{"compound": "ordered W0.5Mo0.5Ru", "space_group": "P4/mmm, tetragonal", "method": "PET-OMat-S (machine-learned potential)", "Voigt–Reuss–Hill shear modulus [GPa]": 112.4, "modulus of elasticity (Hill average) [GPa]": 296.8, "elastic stiffness c11 [GPa]": 463.6, "elastic stiffness c12 [GPa]": 122.4, "elastic stiffness c13 [GPa]": 230.4, "elastic stiffness c33 [GPa]": 379.0}
{"compound": "intermetallic Pd4Ag2ZnHg", "space_group": "Pmma, orthorhombic", "system": "2 + 2 superlattice", "method": "MACE-MPA-0 (machine-learned potential)", "Voigt–Reuss–Hill shear modulus [GPa]": 33.55, "modulus of elasticity (Hill average) [GPa]": 91.78, "polycrystalline Poisson's ratio ν (Hill average)": 0.368, "isotropic aggregate VP [km s⁻¹]": 3.756, "transverse acoustic velocity vT in polycrystalline form [km s⁻¹]": 1.718, "ΘD (elastic) [K]": 226.1}
{"compound": "intermetallic Au4TiCu", "space_group": "Amm2, orthorhombic", "system": "1 + 1 superlattice", "method": "EAM (force field)", "Voigt–Reuss–Hill shear modulus [GPa]": 32.18, "modulus of elasticity (Hill average) [GPa]": 89.91, "largest normal-mode wavenumber at the simulation cell's Brillouin-zone center [cm⁻¹]": 209.0, "polycrystalline Poisson's ratio ν (Hill average)": 0.397, "isotropic aggregate VP [km s⁻¹]": 3.527, "transverse acoustic velocity vT in polycrystalline form [km s⁻¹]": 1.459}
{"compound": "VNbZr2C2N2", "space_group": "Pmm2, orthorhombic", "system": "1 + 1 superlattice", "method": "SevenNet-0 (machine-learned potential)", "Voigt–Reuss–Hill shear modulus [GPa]": 104.3, "modulus of elasticity (Hill average) [GPa]": 276.0, "largest normal-mode wavenumber at the simulation cell's Brillouin-zone center [cm⁻¹]": 680.7, "polycrystalline Poisson's ratio ν (Hill average)": 0.324, "isotropic aggregate VP [km s⁻¹]": 7.630, "transverse acoustic velocity vT in polycrystalline form [km s⁻¹]": 3.895}
{"compound": "intermetallic TaNbV2Cr2", "space_group": "Imm2, orthorhombic", "system": "1 + 1 superlattice", "method": "SevenNet-l3i5 (machine-learned potential)", "Voigt–Reuss–Hill shear modulus [GPa]": 53.07, "modulus of elasticity (Hill average) [GPa]": 147.6, "largest normal-mode wavenumber at the simulation cell's Brillouin-zone center [cm⁻¹]": 354.0, "polycrystalline Poisson's ratio ν (Hill average)": 0.390, "isotropic aggregate VP [km s⁻¹]": 5.693, "transverse acoustic velocity vT in polycrystalline form [km s⁻¹]": 2.417}
{"compound": "SnSiC", "space_group": "I-4m2, tetragonal", "method": "PET-OMat-S (machine-learned potential)", "Voigt–Reuss–Hill shear modulus [GPa]": 34.56, "modulus of elasticity (Hill average) [GPa]": 92.67, "elastic stiffness c11 [GPa]": 141.4, "elastic stiffness c12 [GPa]": 52.27, "elastic stiffness c13 [GPa]": 87.17, "elastic stiffness c33 [GPa]": 151.3}
{"compound": "Mg2NiAl", "space_group": "P63/mmc", "method": "MACE-MPA-0 (machine-learned potential)", "Voigt–Reuss–Hill shear modulus [GPa]": 41.99, "modulus of elasticity (Hill average) [GPa]": 105.6, "elastic stiffness c11 [GPa]": 137.8, "elastic stiffness c12 [GPa]": 70.24, "elastic stiffness c13 [GPa]": 32.01, "elastic stiffness c33 [GPa]": 118.4}
{"compound": "intermetallic V10PtRh", "space_group": "Pmma, orthorhombic", "system": "2 + 2 superlattice", "method": "PET-OMat-S (machine-learned potential)", "Voigt–Reuss–Hill shear modulus [GPa]": 71.86, "modulus of elasticity (Hill average) [GPa]": 192.4, "polycrystalline Poisson's ratio ν (Hill average)": 0.339, "isotropic aggregate VP [km s⁻¹]": 5.977, "transverse acoustic velocity vT in polycrystalline form [km s⁻¹]": 2.951, "ΘD (elastic) [K]": 413.8}
{"compound": "zinc cyanamide", "space_group": "R-3m, rhombohedral", "method": "PBEsol", "Voigt–Reuss–Hill shear modulus [GPa]": 32.86, "modulus of elasticity (Hill average) [GPa]": 90.55, "elastic stiffness c11 [GPa]": 157.3, "elastic stiffness c12 [GPa]": 70.97, "elastic stiffness c13 [GPa]": 86.56, "elastic stiffness c33 [GPa]": 412.6}
{"compound": "intermetallic Ni3HgAlGa", "space_group": "Pmmm, orthorhombic", "system": "1 + 1 superlattice", "method": "SevenNet-0 (machine-learned potential)", "Voigt–Reuss–Hill shear modulus [GPa]": 18.85, "modulus of elasticity (Hill average) [GPa]": 53.78, "polycrystalline Poisson's ratio ν (Hill average)": 0.426, "isotropic aggregate VP [km s⁻¹]": 3.864, "transverse acoustic velocity vT in polycrystalline form [km s⁻¹]": 1.386, "ΘD (elastic) [K]": 197.6}
{"compound": "NbIrNi4", "space_group": "F-43m", "method": "PET-OMat-S (machine-learned potential)", "Voigt–Reuss–Hill shear modulus [GPa]": 114.3, "modulus of elasticity (Hill average) [GPa]": 295.2, "elastic stiffness c11 [GPa]": 383.1, "elastic stiffness c12 [GPa]": 162.9, "elastic stiffness c44 [GPa]": 117.2, "polycrystalline Poisson's ratio ν (Hill average)": 0.292}
{"compound": "intermetallic AgAuIn4", "space_group": "P-3m1, trigonal", "system": "2 + 2 superlattice", "method": "HSE06", "Voigt–Reuss–Hill shear modulus [GPa]": 16.52, "modulus of elasticity (Hill average) [GPa]": 44.85, "polycrystalline Poisson's ratio ν (Hill average)": 0.357, "isotropic aggregate VP [km s⁻¹]": 2.839, "transverse acoustic velocity vT in polycrystalline form [km s⁻¹]": 1.338, "ΘD (elastic) [K]": 157.8}
{"compound": "ordered Pd2Te0.5S0.5", "space_group": "P-3m1, trigonal", "system": "2 + 2 superlattice", "method": "PET-MAD-S 1.6 (machine-learned potential)", "Voigt–Reuss–Hill shear modulus [GPa]": 17.32, "modulus of elasticity (Hill average) [GPa]": 49.74, "polycrystalline Poisson's ratio ν (Hill average)": 0.436, "isotropic aggregate VP [km s⁻¹]": 4.088, "transverse acoustic velocity vT in polycrystalline form [km s⁻¹]": 1.381, "ΘD (elastic) [K]": 179.0}
{"compound": "LaBrClI", "space_group": "Pm, monoclinic", "system": "1 + 1 superlattice", "method": "MACE-MPA-0 (machine-learned potential)", "Voigt–Reuss–Hill shear modulus [GPa]": 12.66, "modulus of elasticity (Hill average) [GPa]": 32.01, "largest normal-mode wavenumber at the simulation cell's Brillouin-zone center [cm⁻¹]": 192.0, "polycrystalline Poisson's ratio ν (Hill average)": 0.264, "isotropic aggregate VP [km s⁻¹]": 2.874, "transverse acoustic velocity vT in polycrystalline form [km s⁻¹]": 1.628}
{"compound": "CoNiCu2", "space_group": "Imm2", "method": "EAM (force field)", "Voigt–Reuss–Hill shear modulus [GPa]": 63.24, "modulus of elasticity (Hill average) [GPa]": 163.7, "polycrystalline Poisson's ratio ν (Hill average)": 0.294, "isotropic aggregate VP [km s⁻¹]": 4.957, "transverse acoustic velocity vT in polycrystalline form [km s⁻¹]": 2.675, "ΘD (elastic) [K]": 393.9}
{"compound": "zinc silicide Zn2Si", "space_group": "Fm-3m, cubic", "method": "PET-OMat-S (machine-learned potential)", "Voigt–Reuss–Hill shear modulus [GPa]": 15.76, "modulus of elasticity (Hill average) [GPa]": 43.95, "elastic stiffness c11 [GPa]": 84.18, "elastic stiffness c12 [GPa]": 61.52, "elastic stiffness c44 [GPa]": 19.66, "largest normal-mode wavenumber at the simulation cell's Brillouin-zone center [cm⁻¹]": 218.2}
{"compound": "AgSbSe", "space_group": "Pnma, orthorhombic", "method": "PET-OMat-S (machine-learned potential)", "Voigt–Reuss–Hill shear modulus [GPa]": 10.27, "modulus of elasticity (Hill average) [GPa]": 28.14, "largest normal-mode wavenumber at the simulation cell's Brillouin-zone center [cm⁻¹]": 214.6, "polycrystalline Poisson's ratio ν (Hill average)": 0.370, "isotropic aggregate VP [km s⁻¹]": 2.969, "transverse acoustic velocity vT in polycrystalline form [km s⁻¹]": 1.347}
{"compound": "intermetallic YPt2Ga2", "space_group": "P4/nmm, tetragonal", "method": "SevenNet-0 (machine-learned potential)", "Voigt–Reuss–Hill shear modulus [GPa]": 10.51, "modulus of elasticity (Hill average) [GPa]": 30.63, "elastic stiffness c11 [GPa]": 124.2, "elastic stiffness c12 [GPa]": 116.5, "elastic stiffness c13 [GPa]": 116.9, "elastic stiffness c33 [GPa]": 156.7}
{"compound": "ordered Mg0.5Zn0.5O", "space_group": "P4/mmm, tetragonal", "system": "1 + 1 superlattice", "method": "rigid-ion Morse (force field)", "Voigt–Reuss–Hill shear modulus [GPa]": 106.4, "modulus of elasticity (Hill average) [GPa]": 266.1, "polycrystalline Poisson's ratio ν (Hill average)": 0.251, "isotropic aggregate VP [km s⁻¹]": 7.669, "transverse acoustic velocity vT in polycrystalline form [km s⁻¹]": 4.423, "ΘD (elastic) [K]": 695.5}
{"compound": "Nb2V2Pt", "space_group": "P2/c", "system": "2 + 2 superlattice", "method": "PET-MAD-S 1.6 (machine-learned potential)", "Voigt–Reuss–Hill shear modulus [GPa]": 53.81, "modulus of elasticity (Hill average) [GPa]": 146.0, "polycrystalline Poisson's ratio ν (Hill average)": 0.357, "isotropic aggregate VP [km s⁻¹]": 4.851, "transverse acoustic velocity vT in polycrystalline form [km s⁻¹]": 2.288, "ΘD (elastic) [K]": 306.8}
{"compound": "zirconium germanate", "space_group": "I41/amd, tetragonal", "method": "MACE-MPA-0 (machine-learned potential)", "Voigt–Reuss–Hill shear modulus [GPa]": 76.68, "modulus of elasticity (Hill average) [GPa]": 202.6, "elastic stiffness c11 [GPa]": 321.0, "elastic stiffness c12 [GPa]": 69.31, "elastic stiffness c13 [GPa]": 135.8, "elastic stiffness c33 [GPa]": 407.3}
{"compound": "magnesium manganese selenide MgMnSe2", "space_group": "P4/mmm, tetragonal", "system": "1 + 1 superlattice", "method": "PET-OMat-S (machine-learned potential)", "remark": "not the ground state", "Voigt–Reuss–Hill shear modulus [GPa]": 36.78, "modulus of elasticity (Hill average) [GPa]": 91.31, "polycrystalline Poisson's ratio ν (Hill average)": 0.241, "isotropic aggregate VP [km s⁻¹]": 4.739, "transverse acoustic velocity vT in polycrystalline form [km s⁻¹]": 2.767, "ΘD (elastic) [K]": 333.8}
{"compound": "intermetallic Ca2Pd2In", "space_group": "Immm, orthorhombic", "method": "PET-OMAD-S (machine-learned potential)", "Voigt–Reuss–Hill shear modulus [GPa]": 27.23, "modulus of elasticity (Hill average) [GPa]": 71.87, "largest normal-mode wavenumber at the simulation cell's Brillouin-zone center [cm⁻¹]": 199.4, "polycrystalline Poisson's ratio ν (Hill average)": 0.320, "isotropic aggregate VP [km s⁻¹]": 4.117, "transverse acoustic velocity vT in polycrystalline form [km s⁻¹]": 2.119}
{"compound": "Co2LaBC", "space_group": "I4mm, tetragonal", "method": "SevenNet-l3i5 (machine-learned potential)", "Voigt–Reuss–Hill shear modulus [GPa]": 51.62, "modulus of elasticity (Hill average) [GPa]": 137.8, "elastic stiffness c11 [GPa]": 270.2, "elastic stiffness c12 [GPa]": 126.8, "elastic stiffness c13 [GPa]": 75.25, "elastic stiffness c33 [GPa]": 189.3}